* ZrCl4 + HBr → ZrBrCl3 + HCl (gas-phase protonolysis): CCSD(T)//ωB97X-D3(BJ) (remark: the same calculation in ωB97M-V missed its lab check on activation energies; its basis overbinds saddles with such heavy atoms, so the barrier is probably too low) activation enthalpy at 298 K (from separated reactants, singlet path) 22.0 kJ/mol